DFT results

gaseous LaCp2⁺, singlet, cation of: bis(cyclopentadienyl)lanthanum | ωB97X-D3(BJ) | shortest La–C bond length (central atom to ligand) 2.691 Å | longest La(center)–C(ligand) distance 2.752 Å | θ(Cp-La-Cp) 129 °
uncovered Cu(111) substrate, one impact of a neutral 25 eV Cl atom, incidence ⊥ surface, two top-layer Cu atoms 0.71 and 1.90 Å off the incident axis, slab T = 0 K, depth from the top host atom (+ below, − above) | r²SCAN molecular dynamics (remark: one trajectory, not a mean) | substrate kinetic energy E_k at 176.8 fs 8.21 eV
dissociative ionization of gaseous GaH2(PH3) by electron impact to give GaH2 + PH3⁺ + 2 e⁻ | PBE0-D3(BJ)//ωB97X-D3(BJ) (remark: not checked against measurements) | thermodynamic threshold (T = 0 K) 10.27 eV
HCl-mediated Nb–O bond scission in the Nb2O5 model cluster NbO(OH)2-ONbO(OH)2 in water, reactants plus 3 explicit H2O, preformed etchant complex conc. 1 M, incoming group attaches to the metal first | r²SCAN-D4/SMD//B3LYP-D4 (remark: this method missed its lab check; the change with temperature is unreliable; the metal has fewer neighbors than in many solids, so may react far more easily than its film; the metal may hold too few waters; ωB97M-V's barriers on metals are below measured ones; forms with a further bridge, which can be much lower, were left out) | log10 of the Eyring rate constant per bond (s⁻¹) at 80 °C and 1 M preassociated etchant 5.1
Si(100)(2×1)-Cl, one Cl atop each dimer atom, etch step (*Ge)2(*GeCl)SiCl + Cl(g) → (*Ge)2SiCl2 + *GeCl• (Cl• breaking the Si-Ge dimer bond, from the Si side; Ge in place of three of the site's Si neighbours), 1.18 nm² slab cell | rev-vdW-DF2//r²SCAN+rVV10 (remark: r2SCAN+rVV10 missed its lab check on barriers; its electronic state is in doubt; other bonds change too; semilocal DFT tends to lower or remove radicals' barriers; the etchant has already bound at the start; the saddle covers only part of the step; the saddle may be that of another motion) | activation energy of the reverse reaction 0.41 eV
transition state of the gas-phase protolysis Rh(C2H4)2(acac) + HCOOH → Rh(C2H4)2(HCOO) + Hacac, singlet path; Hacac: acetylacetone (enol), acac: acetylacetonate | ωB97X-D3(BJ) | H-O distance (forming bond) 1.21 Å | H–O Mayer bond order (forming bond) 0.49
monoclinic HfO2, Mn on the Hf site | DD-RSH-CAM (remark: this charge state isn't settled) | d_min(Mn–O), q = +3 1.79 Å | manganese displacement from the lattice site in the +3 charge state 0.42 Å | d_min(Mn–O), q = +1 1.84 Å | manganese displacement from the lattice site in the +1 charge state 0.29 Å | d_min(Mn–O), q = 0 1.83 Å | manganese displacement from the lattice site in the 0 charge state 0.28 Å
ZnO, Mn on the Zn site, total magnetization (μB): 4 for q = +1, 5 for q = 0 | r²SCAN + one-dimensional multiphonon theory with HSE06 coupling (remark: other routes probably dominate; such values missed their lab check badly, and real capture can be far faster) | σ_n (direct multiphonon, 300 K, q = +1) 9.5e-17 cm²
gaseous Cr(acac), name: (acetylacetonato)chromium | PBE0-D3(BJ)//ωB97X-D3(BJ) (remark: not checked against measurements) | vertical ionisation energy (VIE) 6.09 eV | IP_ad 5.54 eV | VEA 0.40 eV | EA (adiabatic) 0.58 eV | anion VDE 0.83 eV
wz-AlN:Mg,Hf with 16.7% Mg and 16.7% Hf as percentages of all cation sites, (0001) film, +3% epitaxial strain, one Al32Mg8Hf8N48 SQS supercell | r2SCAN meta-GGA (remark: the same calculation in r2SCAN+rVV10 missed its lab check) | piezoelectric coupling coefficient k_t^2 37.0 %
α-quartz SiO2 (space group P3221), interstitial Na, charge 0, spin 1/2, about C1 symmetry, nucleus: O with 2 Si at 1.60 to 1.71 Å and 1 Na at 2.34 Å, 1.71 Å from the atom with the most spin | r²SCAN on HSE06 geometries (remark: this charge is never the stable one; in a test radical the isotropic part was over 25% off the all-electron value) | ¹⁷O isotropic hyperfine coupling constant -25.4 MHz | A_dip(¹⁷O) (A∥ = A_iso + 2A_dip) -2.64 MHz
atomic Cl adsorbed on Rh(211) precovered with 23.4 Si per nm², 1.07 nm² cell | r²SCAN+rVV10//rev-vdW-DF2 (remark: the same calculation in rev-vdW-DF2 missed its lab check on clean surfaces; the surface itself rearranges; the layer rearranges into a lower form than its reference; an adsorbed state may be short-lived; the layer has a lower arrangement that the search missed; the slab's lower magnetic state isn't used) | energy of adsorption (negative = exothermic) -3.37 eV | change in adsorbate binding energy from the clean surface (positive = weakened, negative = strengthened) 0.67 eV